First-principles data

When the junction between InAs₀.₅P₀.₅ and InP on InP(110) is calculated with HSE06+SOC, the electron barrier from the first layer into the second is 0.181 eV, the hole barrier from the first layer into the second is 0.343 eV, the calculated first layer's gap is 0.860 eV and the calculated second layer's gap is 1.38 eV.
When P-3m1 CaZn2As2(0001) on R-3c Al2O3(0001) is calculated with r2SCAN+rVV10 with HSE06 band edges, the valence offset (film less substrate) is 3.34 eV and the conduction offset (film less substrate) is -3.64 eV.